DFT results

Formula & Symmetry & Functional & Result \\
\hline
orthorhombic C3H5N & Pnma & r2SCAN+rVV10 & NN C–H separation 1.09 Å; NN C–N separation 1.16 Å \\
rhombohedral Co2Ni3Pt & R-3m & r2SCAN & NN Co–Ni separation 2.49 Å; NN Ni–Pt separation 2.53 Å \\
trigonal Sc4Ga2CN & P-3m1 & r2SCAN & NN Sc–N separation 2.25 Å; NN Sc–C separation 2.26 Å; NN Sc–Ga separation 2.96 Å \\
rhombohedral C2H5NO & R3c & r2SCAN+rVV10 & NN H–N separation 1.02 Å; NN C–H separation 1.09 Å; NN C–O separation 1.25 Å \\
(N2H5)(BF4) & C2/c & r2SCAN+rVV10 & NN N–H separation 1.02 Å; NN B–F separation 1.40 Å \\
Cu2O(SeO4) & C2/m & r2SCAN+U & NN Se–O separation 1.63 Å; NN Cu–O separation 1.91 Å \\
hexagonal Zr3CuAl3Si2 & P-62m & r2SCAN & NN Cu–Al separation 2.52 Å; NN Al–Si separation 2.58 Å; NN Zr–Cu separation 2.65 Å \\
Mg4Ag3Bi & R-3m & r2SCAN & NN Mg–Ag separation 2.75 Å; NN Mg–Bi separation 3.08 Å \\
Sr2CaAu2 & P4/mbm & r2SCAN & shortest Au–Au bond length 3.08 Å; NN Ca–Au separation 3.21 Å; NN Sr–Au separation 3.27 Å \\
NbVF6 & Fm-3m & r2SCAN+U & NN Nb–F separation 1.99 Å; NN V–F separation 2.05 Å \\
NdMn2Ge2 & I4/mmm & r2SCAN & NN Mn–Ge separation 2.54 Å; NN Nd–Ge separation 3.22 Å \\
monoclinic GdDyO2(OH)2 & Pm & r2SCAN & NN O–H separation 0.96 Å; NN Dy–O separation 2.27 Å; NN Gd–O separation 2.29 Å \\
Cs2CePaSe4 & P2/m & r2SCAN+rVV10 & NN Pa–Se separation 2.94 Å; NN Ce–Se separation 3.00 Å; NN Cs–Se separation 3.56 Å \\
Ce2USe3S3 & P-62m & r2SCAN & NN U–S separation 2.78 Å; NN Ce–S separation 2.87 Å; NN U–Se separation 3.03 Å \\
monoclinic HfZrTiNi3PdAs4 & Pm & r2SCAN & NN Ni–As separation 2.33 Å; NN Pd–As separation 2.51 Å; NN Ti–As separation 2.54 Å; NN Hf–As separation 2.72 Å; NN Zr–As separation 2.77 Å \\
monoclinic K2Ru3O8 & C2/m & r2SCAN & NN Ru–O separation 1.92 Å; NN K–O separation 2.63 Å \\